Within r2SCAN+rVV10 shifted to the HSE06 gap, C2H6CsNO4S2 (P21/c) is found to have a n∞ of 1.60, a high-frequency dielectric constant of 2.56, a refractive index at 589 nm of 1.61, a Δn (long-wavelength limit) of 0.042, a Δn at 589 nm of 0.044 and an Abbe number of 65.